1. As1 Ba2 (I4/mmm): HSE06 DOS within ~0.4 eV of E<sub>F</sub> 0.439 states/eV per atom